First-principles data

Ga3P2As (P3m1), -2.25% biaxial strain in the (0001) plane by GGA-PBEsol (remark: without LO-TO splitting) -> top zone-centre optical mode 374 1/cm
VPd2Al (Fm-3m) by HSE (remark: not the ground state; without LO-TO splitting) -> top zone-centre optical mode 253 1/cm
CuAuZr2 (I4/mmm, no. 139) by PET-OMat-S (machine-learned potential) (remark: doubtful: it relaxed to a cell whose proportions differ from the given one's by over 8%; without LO-TO splitting) -> top zone-centre optical mode 198 1/cm
Li2Te (P63/mmc, no. 194) by PET-OMAD-S (machine-learned potential) (remark: without LO-TO splitting) -> top zone-centre optical mode 486 1/cm
AlRhRuNb (P4mm, no. 99) by PET-MAD-S 1.6 (machine-learned potential) (remark: without LO-TO splitting) -> top zone-centre optical mode 354 1/cm
Cu3Ir (Pm-3m, no. 221) by GGA-PBEsol (remark: without LO-TO splitting) -> top zone-centre optical mode 249 1/cm
Ru2HfP2 (I4/mmm, no. 139) by GGA-PBEsol (remark: without LO-TO splitting) -> top zone-centre optical mode 558 1/cm
Cu3Li (Pm-3m, no. 221), +3.6% shear strain between [110] and [001] by rev-vdW-DF2 (remark: without LO-TO splitting) -> top zone-centre optical mode 434 1/cm
YGaN2 (P2/m) by GGA-PBEsol (remark: without LO-TO splitting) -> top zone-centre optical mode 704 1/cm
AuCsO2 (C2/m, no. 12) by GGA-PBEsol (remark: without LO-TO splitting) -> top zone-centre optical mode 567 1/cm
ZnPbRb2F6 (Fm-3m, no. 225) by vdW-DF (remark: without LO-TO splitting) -> top zone-centre optical mode 455 1/cm
cubic TaC by MACE-MPA-0 (machine-learned potential) (remark: without LO-TO splitting) -> top zone-centre optical mode 448 1/cm